Calculated properties

- rock-salt AgCl (space group Fm-3m), -1.5% uniaxial strain along [110]: GFN1-xTB (tight binding) total energy per atom referenced to zero strain 0.146 meV per atom, tension-positive uniaxial stress -0.145 GPa
- rhombohedral AsC2CuO6 (space group #148): GGA-PBEsol V/N 10.2 Å3/atom
- SnPbSeTe (space group R3m): rVV10 calculated band gap Eg 0.22 eV
- orthorhombic AlAsBN (space group #25), P = 8 GPa: WC mean density of states in a window of roughly ±0.2 eV centred on EF 0.188 states/eV per atom, average Fermi velocity 8.556 10⁵ m/s
- trigonal Co3Ni2Pd (space group #164): GGA-PBE net magnetization 1.13 μ_B/atom
- InGaAl2Sb4 (space group P-4m2), +1% uniaxial strain along [110]: PET-OMAD-S+D3(BJ) (machine-learned potential) V/N 29.3 Å3/atom
- MnV2SnO6 (space group P21/m): r²SCAN net magnetization 0.10 μ_B/atom
- orthorhombic AsGa3P2 (space group #21): GGA-PBEsol ΔEf -0.35 eV atom⁻¹
- CsSr2AsI2 (space group P-6m2): PET-OMAD-S (machine-learned potential) (remark: without LO-TO splitting) highest-frequency Γ mode without LO–TO splitting 176 1/cm
- monoclinic GaIn3Se4 (space group #8), +1.2% uniaxial deformation along [010]: PET-OMat-S+D3(BJ) (machine-learned potential) (remark: without LO-TO splitting) highest-frequency Γ mode without LO–TO splitting 248 1/cm
- tetragonal BaCaHfO6Zr (space group #82): GGA-PBEsol V/N 13.6 Å3/atom
- rhombohedral MgN2Sn (space group #166): GGA-PBE ΔEf 0.43 eV atom⁻¹